First-principles data

Compound	Method	Al-C distance in the transition state (breaking bond) [Å]	Magnitude of the transition state's imaginary frequency (rigid slab) [cm-1]	Zero-point correction to the forward barrier [eV]
dissociation of adsorbed Al(CH₃CH(CH₂)CH₃)(cyclopentadienyl) into adsorbed Al(cyclopentadienyl) and adsorbed CH₃CH(CH₂)CH₃ on the Al-terminated (101̄1) surface of Ni₂Al₃	rev-vdW-DF2	3.70	114	-0.04